Simulation summary

| crystal | symmetry | system | functional | N↑ − N↓ summed over all N atoms [electrons] | N↑ − N↓ summed over all Si atoms [electrons] | N↑ − N↓ summed over all V atoms [electrons] |
|---|---|---|---|---|---|---|
| beta-Si3N4 | P63/m | vanadium (V, which isn't a vacancy) on Si's site, charge -2, spin 3/2, about Cs symmetry | DD-PBE0 on HSE06 geometries | 0.31 | 0.19 | 2.50 |